First-principles data

At the HSE06 ΔSCF on r²SCAN geometries level, N on Si's site in diamond cubic Si (Fd-3m) (charge -1, atom: Si with 3 Si at 2.32 to 2.33 Å, 3.1 Å from the defect) (remark: such values missed their lab check; one k-point can split like atoms by about 0.3 eV; the frozen core may make Si's shifts 10 to 20% too large) shows a ΔEB(Si 2p) relative to the perfect crystal of -1.40 eV.
At the harmonic transition-state theory on optB88-vdW//rev-vdW-DF2 level, the reaction AlHCl2* → AlHCl* + Cl* on Co(0001) (remark: the same calculation in rev-vdW-DF2 missed its lab check on barriers; a bond is so stretched that an adsorbate may be little more than its pieces; the path may not begin at the reactant's pose) shows a decadic logarithm of the forward rate coefficient in s⁻¹ at 200 °C of 12.3, a decadic logarithm of the forward rate coefficient in s⁻¹ at 300 °C of 12.3 and a decadic logarithm of the forward rate coefficient in s⁻¹ at 400 °C of 12.3.
At the ωB97M-V//ωB97X-D3(BJ) level, the gas-phase dissociative ionization e⁻ + MgH(NEtMe) → Mg(NEtMe) + H⁺ + 2 e⁻ (remark: not checked against measurements) shows a thermochemical onset at 0 K of 16.56 eV.
At the r²SCAN+rVV10 level, one Ru atom on free-standing pristine monolayer 1H-WSe2 (where it lands) (remark: this method missed its lab check) shows a distance from the sheet's mid-plane of 2.79 angstrom.
At the rev-vdW-DF2 level, the loss of one Cl atom from adsorbed AlH(CH₃)Cl to the Al/Co-terminated CoAl(110) surface, leaving AlH(CH₃)* and Cl* (remark: this method puts whole depositions too far uphill) shows a reaction energy with each species adsorbed separately of -0.33 eV.
According to r²SCAN+rVV10//rev-vdW-DF2, the elementary step Ti(CH₃)F₃* + H* ⟶ TiF₃* + CH₄* on Al-terminated γ-phase TiAl(110) (remark: the same calculation in rev-vdW-DF2 missed its lab check; a much lower path may exist; the slab's lower magnetic state isn't used) has an activation energy relative to the separately adsorbed reactants of 1.45 eV.
According to DD-RSH-CAM, As on Mo's site in 2H-MoS2 (P63/mmc) (remark: this method missed its lab check) has an acceptor ionization energy (0/-1) of 0.33 eV and a (0/-1) charge transition level below the CBM of 1.14 eV.
At the PBE0-D3(BJ)//ωB97X-D3(BJ) level, the gas-phase dissociation InMe(CF3) → InMe + CF3 (remark: not checked against measurements) shows a bond dissociation energy at 0 K of 1.14 eV.
At the RPBE on r²SCAN geometries level, a struck Si lattice atom in ordered Si₀.₅Ge₀.₅ (F-43m, No. 216) (single 20.6 eV recoil event in a 144-atom cell at 0 K, 4-fold Ge coordination, launched ~3° from [110] and 38° from the vector to a bonded neighbour, initial line of flight passing 0.2 Å from the Si atom 3.9 Å ahead) (remark: not checked against measurements) shows a trajectory maximum of E_pot − E_pot(perfect crystal) of 13.76 eV.
According to r²SCAN+rVV10, Ca-doped polar orthorhombic HfO₂ (Pca2₁) with Ca on 6.25% of cation sites and charge-compensating vacancies on 3.12% of O sites (σ = 0, Hf₃₀Ca₂O₆₂ SQS (one configuration), monodomain, direction 1 = longest axis, direction 3 = +P defined from the fluorite structure) (remark: not checked against measurements) has a piezoelectric charge constant d33 of -1.8 pm/V, a piezoelectric charge constant d31 of -1.4 pm/V, a piezoelectric charge constant d32 of -2.6 pm/V, a piezoelectric charge constant d15 of -2.2 pm/V, a piezoelectric charge constant d24 of 5.9 pm/V and an effective d33,f of a film clamped by its substrate, along c of -3.08 pm/V.
According to transition-state theory on r²SCAN+rVV10, H2O adsorbed on a full inhibitor layer of pyridine (bound by pyridine → C5H4N* + ½ H2; 4.5 per nm²) on bare TiN(100) (1.78 nm² cell) (remark: this method missed its lab check on layers' densities and losses) has an Arrhenius activation energy of molecular desorption at 250 °C of 0.90 eV, a log10(ν_des / s⁻¹) for desorption of the intact molecule at 250 °C of 16.6, a base-10 logarithm of the rate constant for desorption of the intact molecule in s⁻¹ at 150 °C of 5.8, a base-10 logarithm of the rate constant for desorption of the intact molecule in s⁻¹ at 250 °C of 7.9, a base-10 logarithm of the rate constant for desorption of the intact molecule in s⁻¹ at 350 °C of 9.2 and a base-10 logarithm of the rate constant for desorption of the intact molecule in s⁻¹ at 450 °C of 10.2.
At the rev-vdW-DF2 level, gaseous Al2(C4H7O2)2(Et)4 (C4H7O2 has SMILES CC(=O)C(C)[O-]) (from the crystal with space group P-1, 2 formula units per primitive cell, an ordered model of a disordered crystal) shows a permanent electric dipole moment (μ) of 0.52 D, an average aluminum–oxygen bond length of 1.997 angstrom and an average aluminum–carbon bond length of 1.993 angstrom.
According to HSE06 on r²SCAN+rVV10 geometries, non-polar orthorhombic (Pbcn) Hf0.5Zr0.5O2 with Ce on 6.25% of the cation sites (clamped to the polar phase's (111) plane at +3% biaxial strain, in its own lowest orientation, one quasi-random Hf15Zr15Ce2O64 cell) (remark: not checked against measurements) has a total energy difference with respect to the Pca2_1 ferroelectric film of -3.7 meV per formula unit.
According to r²SCAN on r²SCAN+rVV10 geometries, one N2 molecule in amorphous SiBCN containing 8 atomic percent hydrogen (modeled as Si₂₈B₂₄N₅₄C₈H₁₀) (site of lowest insertion energy in one supercell, nearest atom of the unperturbed glass 2.71 Å from its center, tightest contact N–H 2.45 Å) (remark: not checked against measurements; the glass is a bond-switching model; for the intact gas, which may also react with the glass) has an E_sol (vs. free gas, < 0 if bound) of 0.11 eV.
At the DFT-r2SCAN level, Si:In (Fd-3m, 3.12 at.% substitutional, N_In = 1.5×10²¹ cm⁻³) (neutral dopants in a periodic supercell, undoped r2SCAN lattice parameters, without SOC) (remark: not checked against measurements; the mass is rough, as the band is strongly mixed) shows a Fermi velocity relative to that of the undoped band, corrected for supercell zone folding of 0.99.
According to r²SCAN+rVV10//rev-vdW-DF2, the reaction NH* + O* → OH* + N* on Si-terminated TaSi2(10-12) (remark: the same calculation in rev-vdW-DF2 missed its lab check; the surface itself rearranges) has an activation energy relative to the separately adsorbed reactants of 1.25 eV.